First-principles data

[HSE06] PtPd2In [P4/mmm]: elastic Debye temperature θ_D = 259.5 K
[PET-OMat-S (machine-learned potential)] SnGe2N4 [Imma]: elastic Debye temperature θ_D = 655.9 K
[PBEsol] TiTaWAg [P4mm, tetragonal]: elastic Debye temperature θ_D = 261.2 K
[PBEsol] W2MoAl [Ama2, orthorhombic]: elastic Debye temperature θ_D = 436.4 K
[SevenNet-l3i5 (machine-learned potential)] In5As3SO2 [Pmm2]: elastic Debye temperature θ_D = 193.8 K
[PBEsol] HgZnSTe [I2_12_12_1, orthorhombic]: elastic Debye temperature θ_D = 194.2 K
[PBEsol] Na2LaO6I [R-3]: elastic Debye temperature θ_D = 437.9 K
[HSE06] TaPtCu [P-6m2, hexagonal]: elastic Debye temperature θ_D = 301.0 K
[PBEsol] Mg4ZnSe5 [I-4m2, tetragonal]: elastic Debye temperature θ_D = 244.5 K
[r2SCAN] Ga2AsSb [R-3m, rhombohedral]: elastic Debye temperature θ_D = 251.4 K
[HSE06] KLi4NBr2 [R-3m, rhombohedral]: elastic Debye temperature θ_D = 309.5 K
[LDA] KCuS [P-6m2]: elastic Debye temperature θ_D = 359.4 K